Formula, Symmetry, Theory, Result, measured
Li18Pb5Si3, P3m1, PBE, density 4.341 g/cm³; mean distance to the nearest neighbour 2.698 Å; lattice constant a 4.641 Å; lattice constant c 25.53 Å; mean distance from the Pb site to its first shell of neighbours 3.025 Å, -
face-centered cubic gold, -, PBEsol, density 18.98 g/cm³; mean distance to the nearest neighbour 2.900 Å; lattice constant a 4.101 Å; mean distance from the Au site to its 12 nearest neighbours 2.900 Å, "density 19.32 g/cm³ (fcc, 273 K), a = 4.08 Å (fcc)"
BaCaPd4P4, I4/mmm, r²SCAN, density 6.664 g/cm³; mean distance to the nearest neighbour 2.577 Å; lattice constant a 5.984 Å; lattice constant c 10.12 Å; mean distance from the P site to its 6 nearest neighbours 2.524 Å, -
titanium tantalum oxide (TiTaO4), "Pnc2, no. 30", PBEsol, density 7.373 g/cm³; mean distance to the nearest neighbour 1.956 Å; lattice constant a 5.042 Å; lattice constant b 4.652 Å; lattice constant c 5.622 Å; mean distance from the Ti site to its 6 nearest neighbours 2.022 Å, -
lead beryllium sulfide (PbBeS2), "P3m1, no. 156", rev-vdW-DF2, density 5.416 g/cm³; mean distance to the nearest neighbour 2.349 Å; lattice constant a 3.623 Å; lattice constant c 15.12 Å; mean distance from the Be site to its first shell of neighbours 2.154 Å, -
cobalt tantalum zirconium silicide (Co4TaZrSi4), "C2/m, no. 12", PBEsol, density 8.071 g/cm³; mean distance to the nearest neighbour 2.319 Å; lattice constant a 10.27 Å; lattice constant b 3.645 Å; lattice constant c 7.293 Å; β of the conventional cell 110.8 °, -
LiCuTa2O6, R3, PBEsol, density 8.200 g/cm³; mean distance to the nearest neighbour 1.958 Å; lattice constant a 5.155 Å; lattice constant c 13.95 Å; mean distance from the Cu site to its 3 nearest neighbours 1.982 Å, -
V2OSeI2, "P4mm, no. 99", PBE, density 5.048 g/cm³; mean distance to the nearest neighbour 2.554 Å; lattice constant a 3.954 Å; lattice constant c 9.484 Å; mean distance from the V site to its 2 nearest neighbours 1.978 Å, -